Calculated properties

[r²SCAN] LaBiO4 (P21/c), Hf substituting for Bi, 1 in 4: net spin moment of the cell = 1 μB, largest spin moment on one atom = 0.180 μB
[GGA-PBEsol] AlCoMn2 (F-43m, no. 216), tungsten-for-cobalt substitution, 1 out of 8 (remark: doubtful): net spin moment of the cell = 13.09 μB, largest spin moment on one atom = 2.467 μB
[rVV10] Sn4PtS8Se2 (P3m1), Sb substituting for Sn (site 2 of 4), 8.33% Sb (remark: doubtful): net spin moment of the cell = 0.108 μB, largest spin moment on one atom = 0.016 μB
[GGA-PBEsol] Cu2Li2TeO6 (C2/m, no. 12), cadmium-for-lithium substitution, 1 out of 8 (remark: doubtful): net spin moment of the cell = 0.049 μB, largest spin moment on one atom = 0.519 μB
[r²SCAN] zinc blende LiBr, tellurium-for-bromine substitution, 1 out of 27: net spin moment of the cell = 1 μB, largest spin moment on one atom = 0.494 μB
[rev-vdW-DF2] BiMgO3 (R3, no. 146), lead-for-bismuth substitution (site 1 of 2), dopant: Pb, 25%: net spin moment of the cell = 0.965 μB, largest spin moment on one atom = 0.154 μB
[GGA-PBEsol] TiLaNO2 (I212121, no. 24), chlorine-for-oxygen substitution (5-fold site), dopant: Cl, 25% (remark: doubtful: the moment doesn't fit the electron count, so bands are partly filled on this k-mesh): net spin moment of the cell = 0.787 μB, largest spin moment on one atom = 0.333 μB
[r2SCAN+rVV10] orthorhombic perovskite AlScO3, lithium-for-aluminum substitution, 1 out of 8 (remark: doubtful: the moment doesn't fit the electron count, so bands are partly filled on this k-mesh): net spin moment of the cell = 1.891 μB, largest spin moment on one atom = 0.238 μB
[HSE] Mg2Cd3ZnS6 (P3m1), Cu substituting for Cd (site 1 of 3), 1 in 12 (remark: doubtful): net spin moment of the cell = 1 μB
[r2SCAN+D3(BJ)-ATM] Al7P4As3 (Cm), neutral Al vacancy (site 4 of 7), 42-atom cell: net spin moment of the cell = 3 μB, largest spin moment on one atom = 0.380 μB
[r²SCAN] CuBC4N4 (P-43m), Zr substituting for Cu, 1 in 4: net spin moment of the cell = 1 μB, largest spin moment on one atom = 0.317 μB
[HLE16] WO3 (Pbcm, no. 57), nitrogen-for-oxygen substitution (site 1 of 3), 1 out of 24: net spin moment of the cell = 1 μB, largest spin moment on one atom = 0.798 μB
[rVV10] ZrHf4S2Se8 (P3m1, no. 156), tantalum-for-hafnium substitution (site 4 of 4), 1 out of 12 (remark: doubtful: the moment doesn't fit the electron count, so bands are partly filled on this k-mesh): net spin moment of the cell = 0.578 μB, largest spin moment on one atom = 0.216 μB
[r2SCAN-L] scheelite YLiF4, neutral antisite lithium on the yttrium sublattice, 24-atom simulation cell: net spin moment of the cell = 2 μB, largest spin moment on one atom = 0.478 μB
[rVV10] FeOBr (P2/c, no. 13), neutral oxygen vacancy, 24-atom simulation cell (remark: doubtful): net spin moment of the cell = 0.401 μB, largest spin moment on one atom = 3.493 μB
[SOGGA] GeS2 (I-42d, no. 122), rhenium-for-germanium substitution, 1 out of 10: net spin moment of the cell = 0.999 μB, largest spin moment on one atom = 0.567 μB
[WC] InNbO4 (P2/c), Ag substituting for In, 1 in 4: net spin moment of the cell = 1.981 μB, largest spin moment on one atom = 0.683 μB
[GGA-PBEsol] CuSc5S8 (F-43m, no. 216), neutral sulfur vacancy (next to 4 Sc), 28-atom simulation cell (remark: doubtful): net spin moment of the cell = 0.106 μB, largest spin moment on one atom = 0.017 μB
[HSE06+D3(BJ)] I (P2/c), neutral H interstitial, 32-atom cell: net spin moment of the cell = 1 μB, largest spin moment on one atom = 0.254 μB
[r²SCAN] tetragonal LaVO4 (I41/amd), In substituting for V, 1 in 6 (remark: doubtful: the moment doesn't fit the electron count, so bands are partly filled on this k-mesh): net spin moment of the cell = 0.666 μB, largest spin moment on one atom = 0.057 μB
[HSE] hexagonal CrSi2, copper-for-silicon substitution, 1 out of 18: net spin moment of the cell = 3 μB, largest spin moment on one atom = 1.178 μB
[HSE] open-framework Si (Si24), substitutional beryllium (site 2 of 3), dopant: Be, 1.67% (remark: doubtful: a missing or small moment may come from starting with too little spin, or none): net spin moment of the cell = 0.000 μB, largest spin moment on one atom = 0.000 μB
[r²SCAN] Lu2Ge2O7 (C2/m, no. 12), nitrogen-for-oxygen substitution (site 3 of 3), 1 out of 21: net spin moment of the cell = 1 μB, largest spin moment on one atom = 0.655 μB
[GGA-PBEsol] Zn2MgSe3 (I-4m2, no. 119), copper-for-magnesium substitution, dopant: Cu, 11.1% (remark: doubtful: the moment doesn't fit the electron count, so bands are partly filled on this k-mesh): net spin moment of the cell = 0.500 μB, largest spin moment on one atom = 0.144 μB